Computed values

[r2SCAN on r2SCAN+rVV10 geometries] pristine molybdenum (110) substrate, Mo atom (in ClMoO2; bonded to 2 O and Cl, and to 3 Mo of the surface) of reacted MoO2Cl2 (split into ClMo (on Mo), 2 × O (on Mo) and Cl (on Mo)), adsorbed at a surface density of 0.89 × 10¹⁴ per cm² (remark: other products may be lower): Bader charge of Mo (ground state) = 0.92 e, Bader charge of Mo (with the core hole, counting its charge) = 0.53 e, adsorbate's gain of Bader electrons with the core hole (which overstates the charge transfer) = 1.28